Calculated properties

| Crystal | System | Method | Remark | Effective charge-screening length l_eff [Å] |
|---|---|---|---|---|
| a shorted capacitor of polar (Pca21) Hf0.5Zr0.5O2 (001) between Ta-ended TaN(111) electrodes | 8 cation planes thick, ordered alloy, rock-salt TaN strained to fit the film, abrupt single-domain model, polarization counted from cubic fluorite, with 1/2 O removed and 1/2 N added for each outermost cation at its top interface, at the top electrode | r2SCAN+rVV10 | this method missed its lab check; an electrode reconstructed; a band edge is near the Fermi level in r2SCAN+rVV10, so carriers may spill into the film; includes any change in the interface's bonding | 0.100 |